r2SCAN-D4//PBE0-D3(BJ) gives gaseous Ru(dmamp)2 (dmamp: 1-dimethylamino-2-methyl-2-propoxo) an energy of the broken-symmetry singlet relative to the triplet of 5.1 kJ/mol.
CCSD(T)//ωB97X-D3(BJ) gives gaseous Mo(O2CH)2 (name: bis(formato)molybdenum) (remark: not checked against measurements; a ground state's spin is unsure) an adiabatic electron affinity (the anion is rearranged) of 0.63 eV and an anion vertical detachment energy (the anion is rearranged) of 2.77 eV.
rev-vdW-DF2 gives NO on CsCl-structured RuSi(110), mixed Ru/Si termination (remark: this method missed its lab check on binding energies) a harmonic free energy of adsorption at 10 Pa (200 °C) of -0.83 eV, a harmonic free energy of adsorption at 10 Pa (300 °C) of -0.59 eV and a harmonic free energy of adsorption at 10 Pa (400 °C) of -0.36 eV.
B2GP-PLYP-D3(BJ)//ωB97X-D3(BJ) gives the gas-phase dissociative ionization e⁻ + AlMe(acac) → AlMe + acac⁺ (rearranged) + 2 e⁻ (acac: acetylacetonato) (remark: not checked against measurements) a thermochemical threshold energy at 0 K of 12.49 eV.
DFT-r2SCAN predicts that a Ga atom (bonded to 4 O; 3.79 Å from the defect) at an O vacancy (charge 0; the missing O was bonded to 3 Ga; nearest metals Ga at 1.4 Å, Ga at 1.5 Å, Ga at 2.3 Å, Ga at 3.2 Å and Ga at 3.6 Å) in Ga2O3 with an amorphous structure (remark: such values missed their lab check; a learned potential made the glass) has a quadrupole coupling C_Q of ⁷¹Ga of 18.6 MHz and a field-gradient asymmetry η of 0.50.
optB88-vdW on rev-vdW-DF2 geometries gives an ordered monolayer of the thiol C6H5F9S (R-SH → RS* + H*, R = 1H,1H,2H,2H-perfluorohexyl, H* on a surface anion) on pristine (0001) face of the α polymorph of Al2O3 (surface density 2.04 molecules per nm², 2 in each cell) (remark: not checked against measurements) a reaction energy per molecule (from the uncoated surface and the gas, negative if favourable) of -2.64 eV.
ωB97X-D3(BJ) predicts that the prereaction complex for gas-phase formation of Co(NH2)2(CO)3 from Co(CO)3 and N2H4 by oxidative addition (OA) (multiplicity: doublet) has a N-N distance (bond that the reaction breaks) of 1.43 Å, a N-N Mayer bond order (bond that the reaction breaks) of 1.08, a Co-N distance (shorter bond that the reaction forms) of 2.08 Å, a Co-N Mayer bond order (shorter bond that the reaction forms) of 0.36, a Co-N distance (longer bond that the reaction forms) of 2.99 Å and a Co-N Mayer bond order (longer bond that the reaction forms) of 0.00.
HSE06-D3(BJ)//r2SCAN+rVV10 predicts that the reaction Cl* + H* → HCl(g) (recombinative desorption) at neighbouring atoms of two dimers in one row (Si-Cl and Si-H) on otherwise clean Si(001)-2×1 in which the first atom's dimer partner is one C atom (periodic surface cell, 2.36 nm²) (remark: r2SCAN+rVV10 missed its lab check on barriers; no saddle was found) has an activation barrier (from the start of the path) of 2.45 eV and an overall barrier (largest rise from any state to a later one, desorption included) of 2.48 eV.
r2SCAN on r2SCAN+rVV10 geometries predicts that a Si atom (bonded to 4 Cl) of intact adsorbed SiCl4 on clean RuAl(110) surface (surface coverage 1.00 nm⁻²) (remark: at best metastable, as a reacted form is lower) has a Bader charge of Si (ground state) of 2.87 e, a Bader charge of Si (with the core hole, counting its charge) of 1.92 e and an adsorbate's gain of Bader electrons with the core hole (which overstates the charge transfer) of 0.90.
optB88-vdW//rev-vdW-DF2 predicts that dissociation of adsorbed SiF2CH3 into adsorbed SiFCH3 and an adsorbed F atom on Si-terminated MnP-type RhSi(011) (axes b < a < c) (remark: the same calculation in rev-vdW-DF2 missed its lab check; the saddle has no imaginary mode on a rigid slab) has an activation barrier from the adsorbed reactant of 0.03 eV.
ωB97M-V/SMD//B3LYP-D4 predicts that the intermediate in the aqueous cleavage of the Si-O bond of Si(OH)3-OSO2OH (a cluster model of SiO2 in sulfuric acid) by H3PO4 (3 further explicit waters, etchant at 1 mol/L, associative path; at this point: adduct) has a Si-O Wiberg bond order (bond to the leaving group) of 0.46, an intrinsic atomic orbital charge on the central Si of 1.90 e and an intrinsic atomic orbital charge on the leaving O of -0.95 e.
DFT-PBEsol predicts that Zr2Al (space group I4/mcm, no. 140) (at the r2SCAN equilibrium geometry) has a mean Fermi velocity of 3.38 ×10⁵ m/s.
a mean-field microkinetic model on rev-vdW-DF2 (worse than guessing on published processes) gives thermal ALD of Rh on Rh(111) from RhCp(CO)2, then O2, then NH3 (doses: 10 Pa for 2 s then 100 Pa for 10 s then 100 Pa for 10 s, with 5 s purges) (remark: this model missed its lab check; the model has no sink for the precursor's carbon, so any that stays limits growth; self-limited growth) a net Rh growth per cycle (200 °C) of 11 atoms/nm², a net Rh growth per cycle (300 °C) of 8.2 atoms/nm² and a net Rh growth per cycle (400 °C) of 4.4 atoms/nm².
r2SCAN + Kubo-Greenwood on PBEsol geometries gives antisite disorder in TaSi2 (space group P6222, no. 180) (degree of long-range order η = 0.90, 1 for perfect order, 0 for a random alloy, no lattice vibrations, isotropic average) (remark: not checked against measurements) a residual resistivity of 140 μΩ cm.
PBEsol on rescaled r2SCAN geometries gives ZrN (space group Fm-3m, no. 225) a bulk density of states at the Fermi level of 0.324 states/(eV atom).
r2SCAN+rVV10//rev-vdW-DF2 gives the reaction Ti(NH3)Cp2* → Ti(NH3)(Cp)* + (Cp)* on N/Ti-terminated TiN(100) (remark: this method puts whole depositions too far uphill) a reaction energy (each species adsorbed separately) of 0.03 eV.
HSE06 on r2SCAN+rVV10 geometries gives rutile TiO2 with 2 Ti replaced by Al and 1 oxygen vacancy in a supercell of 16 formula units (coherent epitaxial (100) film on RuO2, most stable of the arrangements tested, P1 structure) (remark: not checked against measurements; the rutile cell can't hold a distortion that may lower it) a calculated band gap of 3.63 eV.
ωB97M(2)//PBE0-D3(BJ) predicts that the gas-phase reaction Co(CO)2(NO)(OH2) → Co(CO)(NO)(OH2) + CO (remark: this method missed its lab check; the functionals disagree widely) has a bond dissociation enthalpy at 298 K of 165.6 kJ/mol.
r2SCAN+rVV10//rev-vdW-DF2 gives the surface step [AlH2(Me-amd)]_ads → [AlH2]_ads + [Me-amd]_ads on the Al/Ni-terminated (110) facet of NiAl (Me-amd: N,N'-dimethylacetamidinate) (remark: this method puts whole depositions too far uphill) a reaction energy (each species adsorbed separately) of 0.75 eV.
DD-RSH-CAM predicts that interstitial Cu in monoclinic As2Se3 (space group P21/c) (remark: a lower state may be missing; this method missed its lab check) has a lowest stable charge of -1 e.
B3LYP-D4/C-PCM predicts that the aqueous cleavage of the Si-Ge bond of Si(GeH3)2F-GeH3 (a cluster model of SiGe) by water (3 further explicit waters, in pure water, associative path) (remark: this method missed its lab check; ωB97M-V's barriers for Ge and SiGe are far above those from measured etch rates) has a Gibbs energy rise at 25 °C (between the two points that set ωB97M-V's barrier) of 93.5 kJ/mol.
PBE0-D3(BJ)//ωB97X-D3(BJ) gives gaseous Ir(OH) (name: hydroxoiridium) (remark: not checked against measurements; not a one-electron transition, so may not be a spectrum's first strong band) a vertical ionization energy of 8.69 eV and a vertical electron affinity of 1.26 eV.
r2SCAN-D4//ωB97X-D3(BJ) gives the gas-phase dissociative electron attachment e⁻ + nBuOH → CH3CH2CH2CH2O⁻ + H (parent molecule: 1-butanol) (remark: not checked against measurements) a thermochemical threshold energy at 0 K of 2.52 eV.
RPBE//r2SCAN+rVV10 predicts that the etch step *AlI2 + *I → AlI3(g) (the Al is an adatom, and takes I from the terrace) on Al(111) with 0.9×10¹⁴ I/cm² on its terrace (1.10 nm^2 surface supercell) (remark: not checked against measurements) has a reaction energy (to the separated products) of 0.51 eV, a reaction energy (to the adsorbed products, before desorption) of -0.16 eV and a desorption energy of the gaseous product of 0.66 eV.
DFT-PBEsol predicts that the band of the symmetric C-H stretch of CH3 bonded to Si (3 modes per cell) at the reacting site after the step SiMe3(NMe2) → SiMe3* + NMe2* on m-HfO2(-111) surface without adsorbates (supercell cross-section 1.3 nm²) (remark: such values missed their lab check in r2SCAN+rVV10; the product may have lower forms) has a harmonic wavenumber (intensity-weighted mean) of 2944 cm-1.
PBE0-D3(BJ)//ωB97X-D3(BJ) predicts that the negative-ion formation pathway Se(SH) + e⁻ → SH⁻ + Se in the gas phase (remark: not checked against measurements) has a thermochemical threshold energy at 0 K of 0.64 eV.
ωB97M-V//ωB97X-D3(BJ) predicts that gaseous Ge(O)H (name: hydridooxogermanium) has a change in the anion's energy on relaxing from the neutral's geometry of -0.17 eV.
transition-state theory on CCSD(T)//PBE0-D3(BJ) with Lindemann falloff predicts that the gas-phase reaction Ni(CH2CHCH2)2 → Ni + CH2CHCH2CH2CHCH2 (remark: the same calculation in ωB97M-V missed its lab check on main-group rates; the saddle lies below the separated products; a large T1 diagnostic; a ground state's spin is unsure; the products need a change of spin) has a log10 of an upper bound on the rate constant in s⁻¹ (300 °C, in 100 Pa of N2) of -12.1.
B2GP-PLYP-D3(BJ)//ωB97X-D3(BJ) predicts that the electron-induced loss of a singly charged fluorine cation from gas-phase GaF3(C2H4) leaving neutral GaF2(C2H4) and 2 free electrons (remark: not checked against measurements) has a thermochemical threshold energy at 0 K of 22.65 eV.
r2SCAN+rVV10 gives the VN/AlN/VN stack in short circuit ((0001)-oriented wurtzite film, V-terminated (111) electrodes) (single-domain film of 8 cation layers, sharp interfaces, rocksalt VN electrodes strained to the film lattice) (remark: not checked against measurements; the electrode is strained by up to 5.6%; an electrode reconstructed) an out-of-plane polarization in the film's middle as a share of the bulk's of 102 %.
PBEsol + Boltzmann transport with a constant relaxation time predicts that YCd3 (space group Fm-3m) (r2SCAN structure) (remark: the same calculation in r2SCAN missed its lab check on Hall coefficients for a constant mean free path) has an ordinary weak-field Hall coefficient at 295 K (negative if electron-like) of -4.13 ×10⁻¹⁰ m³/C.
r2SCAN+rVV10 predicts that a free-standing (101) slab of nonpolar orthorhombic (Pbcn) ZrO2 with 8 cation layers (indexed with a = 5.0 Å, b = 5.6 Å, c = 5.2 Å, coverage of 2 H2O per 41 Å² on each surface) (remark: the same calculation in HSE06 missed its lab check; the Pbcn crystal isn't quite a minimum; it may have no barrier to the lower form; sensitive to the arrangement of H; only metastable; the k-mesh can miss a band edge) has an ionisation energy (from the bulk band edge, mean of both faces) of 7.01 eV.